Hf3IrZr2 (#166), fixed Zr2Ti3Ir cell | optB88-vdW | D(E) averaged from about 0.2 eV below to about 0.2 eV above EF 0.794 states/eV per atom
CaAuAl (P4/nmm) | HSE06 hybrid DFT | D(E) averaged from about 0.2 eV below to about 0.2 eV above EF 0.383 states/eV per atom
Ga6HfTi (#123) | MS2 (remark: doubtful) | D(E) averaged from about 0.2 eV below to about 0.2 eV above EF 0.498 states/eV per atom
BaMg4SiSn2 (#123) | DFT (PBEsol) | D(E) averaged from about 0.2 eV below to about 0.2 eV above EF 0.241 states/eV per atom | isotropic shear modulus μ (Hill approximation) 30.78 GPa | polycrystalline Young's modulus (Hill) 75.45 GPa | elastic tensor component C11 82.29 GPa | elastic tensor component C12 26.08 GPa | elastic tensor component C13 27.79 GPa
ScAgPb (F-43m) | HSE06 hybrid DFT | D(E) averaged from about 0.2 eV below to about 0.2 eV above EF 0.103 states/eV per atom
BaTeSe2 (P4mm), -2% biaxial strain in the (001) plane | DFT (PBEsol) (remark: doubtful: the k-points may have missed a band edge, or a crossing of bands) | D(E) averaged from about 0.2 eV below to about 0.2 eV above EF 0.012 states/eV per atom
AlB2-type B2Zr, +4.5% [11-20]/[1-100] shear strain | DFT (PBEsol) | D(E) averaged from about 0.2 eV below to about 0.2 eV above EF 0.101 states/eV per atom | strain energy Es 17.22 meV atom⁻¹ | shear stress 12.08 GPa
AlHgSc2 (#225) | DFT (PBEsol) | D(E) averaged from about 0.2 eV below to about 0.2 eV above EF 0.876 states/eV per atom | average Fermi velocity 2.621 10⁵ m/s